DFT results

At the HSE06 hybrid DFT level, F on Te's site in CdZnTe2 (P-4m2) shows a transition level (+/-) above E_v of 1.19 eV and a transition level (+/-) below E_c of 0.63 eV. At the HSE06 hybrid DFT level, carbon at the oxygen position (CO) in Li2Mg2(SO4)3 (Pbcn) (crystallographic site 8d, x/a = 0.18, y/b = 0.17, z/c = 0.74) shows a donor level (+/0) above E_v of 3.50 eV, a donor ionization energy (+/0) of 4.27 eV, an acceptor ionization energy (0/-) of 5.11 eV, an acceptor level (0/-) below E_c of 2.66 eV, a double acceptor level (-/2-) above E_v of 5.56 eV and a double acceptor level (-/2-) below E_c of 2.20 eV. According to HSE06 hybrid DFT, a (001)-oriented PtP2S6 surface (C2) (outermost layer 3 S, subsurface P, from the bulk band edges) has a CBM depth below vacuum of 4.83 eV. According to r2SCAN+rVV10, a (10-1)-oriented ordered Ca3As1.5P0.5 surface (P21/c) (outermost layer 2 Ca, subsurface Ca, from the bulk band edges) has a CBM depth below vacuum of 2.01 eV. At the HSE06 hybrid DFT level, chlorine at the sulfur position (ClS) in I-copper tungsten sulfide (I-42m) shows a donor level (+/0) above E_v of 1.28 eV and a donor ionization energy (+/0) of 1.05 eV. At the r2SCAN meta-GGA level, Ge vacancy in rutile GeO2 (P42/mnm) (remark: v_Ge(-4) may not be converged; v_Ge can rearrange into a lower defect) shows a transition level (3-/4-) above E_v of 1.32 eV. At the HSE06 hybrid DFT level, the (0001) surface of B6As (R-3m) (ending in 3 B over As, from the bulk band edges) shows a CBM depth below vacuum of 3.45 eV. At the r2SCAN meta-GGA level, a (001)-oriented BaAu2P4 surface (Fddd) (outermost layer a half layer of Ba, subsurface 2 P) shows an isotropic surface stress f (tensile positive) of -0.6 N/m.